Simulation summary

DFT-LDA predicts that Ga4P3Bi [I-42m] has a computed electronic band gap of 0.52 eV.